crystal  symmetry  functional  result
hexagonal ordered W₀.₅Mo₀.₅Se₂  P6̄m2  HSE06 with spin-orbit coupling where it matters, averaged at 300 K  HSE06 mean hole effective mass m_h* 0.55 mₑ
LiNbO3-type ZnSnO₃  R3c  HSE06 with spin-orbit coupling where it matters, averaged at 300 K  HSE06 mean hole effective mass m_h* 3.44 mₑ
tetragonal Ba₆CdSn₃Nb₂O₁₈  I4mm  HSE06 with spin-orbit coupling where it matters, averaged at 300 K  HSE06 mean hole effective mass m_h* 0.72 mₑ
hexagonal ordered W₀.₅Mo₀.₅S₂  P6̄m2  HSE06 with spin-orbit coupling where it matters, averaged at 300 K  HSE06 mean hole effective mass m_h* 0.59 mₑ
BaSr2Sb2  P-3m1  a calculation of masses (PBEsol's bands fitted to HSE06's, with spin-orbit coupling)  HSE06 mean hole effective mass m_h* 0.72 mₑ; N_v*K* for holes (HSE06) 1.7; valence-band DOS effective mass m_d* from HSE06 1.02 mₑ; hole mass m_h along the lowest-mass direction with the HSE06 hybrid functional 0.31 mₑ; largest eigenvalue of the HSE06 hole effective mass tensor 2.09 mₑ; minimum vertical separation between the two highest valence bands near the VBM (HSE06) 0.35 eV
trigonal SrZn₂N₂  P3̄m1  HSE06 with spin-orbit coupling where it matters, averaged at 300 K  HSE06 mean hole effective mass m_h* 0.75 mₑ